Crystal, Space group, System, Functional, Result, experiment
monoclinic ZrIBr, Cm, "temperature: 900, bands: hse06, doping: 19", "Boltzmann transport with scattering in proportion to the density of states (r²SCAN's bands fitted to HSE06's, with spin-orbit coupling)", "Seebeck coefficient with 10¹⁹ electrons per cm³ at 900 K, with scattering in proportion to the density of states -453 μV/K; Seebeck coefficient with 10¹⁹ holes per cm³ at 900 K, with scattering in proportion to the density of states 390 μV/K", -
orthorhombic SrSc2S4, Pnma, -, DFT-HSE06, calculated least direct gap 2.32 eV; density 3.36 g/cm³; energy above competing phases -35 meV/atom, -
AgInS2, R3m, -, DFT-r2SCAN, bulk modulus 70 GPa, "AgInS2 (chalcopyrite, I-42d): bulk modulus 54.1 GPa"
chalcopyrite BeSiN2, I-42d, "temperature: 300, grain: 20", DFT-r2SCAN, lattice thermal conductivity along c at 300 K by the Boltzmann equation in r2SCAN 204.64 W/(m K), -
orthorhombic TiRhPt6BeSi, Imm2, -, DFT-r2SCAN, density 15.48 g/cm³; energy above competing phases 24 meV/atom; cohesive energy 6.03 eV/atom; states at Fermi level 0.35 per eV per atom, -
trigonal Cu6Ge2HI6Br, P3m1, -, HSE06+D3, calculated least direct gap 0.99 eV; calculated band gap with spin-orbit coupling 0.72 eV; density 5.78 g/cm³; energy above competing phases 57 meV/atom, -
hexagonal HfZr, P-6m2, -, DFT-r2SCAN, bulk modulus 103 GPa, -
tetragonal Ba3Mg4Cd2As6, I4/mmm, carriers: both, "HSE06 with spin-orbit coupling where it matters, at 300 K", density-of-states mass of the electrons in HSE06 0.52 mₑ; density-of-states mass of the holes in HSE06 2.03 mₑ, -